DFT results

1. Be1 Te4 Zn3 (R3m, No. 160): r2SCAN+rVV10 ΔEf -0.49 eV atom⁻¹
2. Cd(IO3)2 (P21): r²SCAN ΔEf -0.58 eV atom⁻¹
3. tetragonal bismuth oxide bromide: r2SCAN+rVV10 ΔEf -1.29 eV atom⁻¹; vs experiment: formation enthalpy = -297 kJ/mol
4. Cl2 Cs1 Cu2 I1 (P21/m, No. 11): r2SCAN+rVV10 ΔEf -1.08 eV atom⁻¹
5. Cl1 Cu1 Se2 (I212121, No. 24): r2SCAN+rVV10 ΔEf -0.29 eV atom⁻¹
6. In1 Se2 Ta1 (P-6m2, No. 187): r2SCAN+rVV10 ΔEf -0.72 eV atom⁻¹
7. In1 Pd2 Sr2 (C2/c, No. 15): r2SCAN+rVV10 ΔEf -0.70 eV atom⁻¹
8. Hf7O10F8 (Pc): HSE06 ΔEf -3.73 eV atom⁻¹
9. Li4Rh (I4/mmm): r²SCAN ΔEf 0.21 eV atom⁻¹
10. PtCuBe2 (P4/mmm): r2SCAN+rVV10 ΔEf -0.41 eV atom⁻¹
11. Na1 Sb1 Te2 (Fdd2, No. 43): HSE06 ΔEf -0.51 eV atom⁻¹
12. magnesium nitride chloride (R-3m, No. 166): GGA-PBE ΔEf -1.15 eV atom⁻¹
13. Ca1 Ge3 Li1 Mg3 (Pmm2, No. 25): r²SCAN ΔEf -0.44 eV atom⁻¹
14. Hg1 Na2 Pb1 (F-43m, No. 216): LDA ΔEf -0.24 eV atom⁻¹
15. Co1 H5 Li1 Rb1 (Pmmm, No. 47): r²SCAN ΔEf -0.21 eV atom⁻¹
16. Ba7 O21 Sn6 Ti1 (R-3, No. 148): HSE06 ΔEf -2.39 eV atom⁻¹
17. Al1 In1 O6 Te1 (R3, No. 146): HSE06 ΔEf -1.74 eV atom⁻¹
18. O6 Sb1 Sc1 Sr2 (Fm-3m, No. 225): r2SCAN+rVV10 ΔEf -3.02 eV atom⁻¹
19. Heusler LiPd2Ga: r²SCAN ΔEf -0.70 eV atom⁻¹
20. H4 K5 N1 O6 (P1, No. 1): HSE06+D3 ΔEf -1.33 eV atom⁻¹
21. Al4 Au4 Lu1 (P4/mmm, No. 123): GGA-PBE ΔEf -0.47 eV atom⁻¹
22. SrSnGeSe3S (Ama2): r²SCAN ΔEf -0.98 eV atom⁻¹
23. Be1 Ni1 Si1 (Pnma, No. 62): r²SCAN ΔEf -0.29 eV atom⁻¹
24. SbAsO4 (I41): r²SCAN ΔEf -1.29 eV atom⁻¹